DFT results

Formula  Symmetry  System  Functional  Result
tetragonal cobalt nickel silicide Co2NiSi6  I4/mmm, tetragonal  ε_biax = +2.4% in the (001) plane  GFN1-xTB (tight binding)  energy relative to the unstrained cell 5.929 meV/atom; mean in-plane stress, positive in tension 2.924 GPa
rhombohedral Bi4 Se1 Te2  R-3m, rhombohedral  [1-100] axis strained uniaxially by -0.8%  GFN1-xTB (tight binding)  energy relative to the unstrained cell 0.162 meV/atom; uniaxial stress, positive in tension -0.250 GPa